crystal & system & functional & remark & isotropic ¹⁷⁷Hf hyperfine coupling a [MHz] & axial ¹⁷⁷Hf hyperfine coupling b (A∥ = a + 2b) [MHz] \\
\hline
monoclinic hafnium oxide & fluorine-hydrogen pair (F$_{\mathrm{O}}$–H$_{\mathrm{i}}$), charge +1, spin 1/2, on the O site with 3 Hf at a mean 2.08 Å, about C1 symmetry, nucleus: Hf with 7 O at 2.03 to 2.29 Å, 3.53 Å from the atom with the most spin & DD-PBE0 on HSE06 geometries & hardly checked against measurements for such a metal; this charge is never the stable one; the orbital term is left out, and may be large; the isotropic part lacks core polarization & 14.5 & -0.41 \\